Si diffusion along the Σ3 (112)[1-10] symmetric tilt grain boundary in fcc Cu by RPBE (remark: the same calculation in r2SCAN missed its lab check) → migration energy of the substitutional silicon–copper vacancy complex along [1-10] 0.56 eV, migration energy of the substitutional silicon–copper vacancy complex along [11-1] 0.81 eV, diffusion barrier of the Si interstitial or interstitialcy along [1-10] 0.44 eV, diffusion barrier of the Si interstitial or interstitialcy along [11-1] 0.67 eV